[rMS-RPBEl] Ti2V3Mo2 [C2/m]: mean density of states in a window of roughly ±0.4 eV centred on EF = 1.368 states/eV per atom
[r²SCAN+SOC] Sc-Ir-Pt-Zn compound Sc₄IrPt₂Zn [R-3m, #166]: mean density of states in a window of roughly ±0.4 eV centred on EF = 0.484 states/eV per atom